Calculated properties

An ordered monolayer of the carboxylic acid C7H5F9O2 (R-COOH → RCOO* + H*, R = 1H,1H,2H,2H-perfluorohexyl, H* on a surface anion) on unpassivated (110) face of rutile-structured TiO₂ (molecules packed at 3.49 per nm², 2 to a cell) was studied in optB88-vdW on rev-vdW-DF2 geometries (remark: this kind of calculation missed its lab check; sensitive to the slab's thickness; such changes were mostly too negative; protons moved, so the layer isn't quite the equation's product), where its work function shift ΔΦ on coating (vacuum-level step, excluding band bending) equals 0.21 eV.
Rh(CH₂CHCH₂)(CO)₂* → Rh(CH₂CHCH)(CO)₂* + H* on Rh(111) precovered with 2.0 CH₂CHCH₂/nm² (surface cell area 1.01 nm²) was studied in rev-vdW-DF2 (remark: this method missed its lab check on clean surfaces' barriers), where its transition-state energy relative to the adsorbed reactant equals 0.78 eV, its saddle-point energy with respect to the gaseous reactant equals -2.42 eV and its transition-state energy relative to that on the clean surface, both referenced to the gas phase equals 0.16 eV.
Within transition-state theory with Eckart tunneling on ωB97M-V//ωB97X-D3(BJ), the homogeneous gas-phase addition reaction Ta((CH₃)₃CN)(N(CH₃)₂)3 + SiH₂Cl₂ → Ta(SiH₂ClNC(CH₃)₃)(N(CH₃)₂)3Cl (remark: not checked against measurements; overstated, as the saddle lies below the reactants; may be far slower at low pressure) is found to have a decadic logarithm of the fraction of reactive collisions in the infinite-pressure limit at 100 °C of -7.1, a decadic logarithm of the fraction of reactive collisions in the infinite-pressure limit at 200 °C of -7.1, a decadic logarithm of the fraction of reactive collisions in the infinite-pressure limit at 300 °C of -7.1 and a decadic logarithm of the fraction of reactive collisions in the infinite-pressure limit at 400 °C of -7.0.
gaseous Hf(SMe)4 (name: tetrakis(methanethiolato)hafnium) was studied in binary-encounter-Bethe (BEB) theory on G0W0 levels//ωB97X-D3(BJ) (remark: not checked against measurements), where its total EI cross section (70 eV) equals 34.0 Å², its total EI cross section (100 eV) equals 32.0 Å², its total EI cross section (200 eV) equals 24.2 Å², its total EI cross section (500 eV) equals 13.7 Å² and its total EI cross section (1000 eV) equals 8.17 Å².
Mo on Zr's site in monoclinic ZrO2 [P21/c] (charge +1, spin 1/2, about C1 symmetry, nucleus: O with 3 Zr at 2.17 to 2.29 Å, 1 Mo at 2.19 Å and 1 O at 2.43 Å, 2.19 Å from the atom with the most spin) was studied in HSE, where its isotropic hyperfine interaction with the oxygen-17 nucleus equals 1.91 MHz, its anisotropic ¹⁷O hyperfine coupling constant b (A∥ = a + 2b) equals -2.41 MHz, its e²qQ/h for ¹⁷O equals -2.00 MHz, its η equals 0.51, its ∫(ρ↑ − ρ↓) dV over the atom's Voronoi cell equals 0.007 electrons and its p-orbital spin population in the atom's PAW sphere equals -0.003 electrons.
Within rev-vdW-DF2, gaseous Fe(C13H19)2 (C13H19 has SMILES C=C(C)[CH-]C1=CCC2CC1C2(C)C) (from the crystal structure (P21, Z = 2, primitive cell)) is found to have a molecular dipole moment of 0.34 D and a ⟨Fe–C⟩ of 2.098 Å.
the aqueous cleavage of the Ge-Si bond of Ge(OH)2-Si on an edge of a ten-atom cage cut from silicon and capped with H, as on a (100) face, with Si elsewhere (a cluster model of SiGe) by HF2⁻ (3 further explicit waters, etchant at 1 mol/L, associative path) was studied in ωB97M-V/C-PCM//B3LYP-D4 (remark: this method missed its lab check), where its Gibbs energy ΔG of the post-reactive complex relative to the reactants at infinite separation (25 °C) equals 8.4 kJ/mol.
An In dopant on a Sb site in orthorhombic Sb₂S₃ (Wyckoff 4c, CN = 5 (S), d_avg = 2.70 Å, μi = μi(elemental phase)) was studied in rev-vdW-DF2 with HSE06 band edges (remark: not checked against measurements), where its energy of defect formation with the Fermi level at the gap centre equals -0.22 eV and its favored charge state for the Fermi level at the gap center equals 0.00 e.
Within HSE06 at r2SCAN's lattice, a defect pair of an Ag dopant on a Cd site and a P dopant on a Te site in Cd1 Te1 (charge -1, C3v symmetry, local vibrational mode: the 2nd highest of 2) is found to have a harmonic vibrational frequency (64-site supercell, single k-point) of 208 cm⁻¹.
A Cl atom (in AlCl2; bonded to Al; one of 2 alike) of reacted AlMeCl2 (split into AlCl2 (on Co) and CH3 (on Si)) on adsorbate-free CoSi₂(111) cut to expose an intact Si-Co-Si sandwich layer (surface coverage 0.91 nm⁻²) was studied in RPBE ΔSCF on r2SCAN+rVV10 geometries (remark: not checked against measurements; other products may be lower), where its core-level Cl 2p3/2 binding-energy shift (relative to Cl bonded to Al in gaseous AlMeCl2, after adding the adsorbate-free surface's work function) equals -2.45 eV.
Zr on Al's site next to a vacancy of N in wurtzite AlN [P63mc] (charge -1, spin 1/2, about Cs symmetry, nucleus: Al with 3 N at 1.91 to 1.95 Å, 2.75 Å from the atom with the most spin) was studied in HSE, where its ²⁷Al CQ equals -8.00 MHz, its η equals 0.63, its ∫(ρ↑ − ρ↓) dV over the atom's Voronoi cell equals 0.059 electrons, its s-orbital spin population in the atom's PAW sphere equals -0.005 electrons and its atomic d spin population ρd (PAW sphere) equals 0.008 electrons.
A surface O atom (bonded to Si, and to Si of the adsorbate; 0.3 Å below the adsorbate-free surface's top heavy atom; one of 2 alike) beside the adsorbed product of the step O-H* + O-SiI3* → (O)2SiI2* + HI (earlier: SiI4 binds at O-H and loses I as HI) on SiO₂ (amorphous, 4.1 surface OH per nm²) (surface coverage 0.69 nm⁻²) was studied in r2SCAN ΔSCF on r2SCAN+rVV10 geometries (remark: its lab check passed, but had no case like this; one small patch, and a learned potential made the glass; the surface is metastable, as it has a lower form; the product may have lower forms), where its BE(O 1s) relative to E_vac of the surface prior to adsorption (single-line experimental calibration) equals 538.26 eV, its O 1s relative binding energy (substrate line set to zero) equals 0.05 eV, its ΔBE_initial(O 1s) vs. substrate peak equals 0.24 eV and its O 1s final-state shift vs. the substrate line equals -0.19 eV.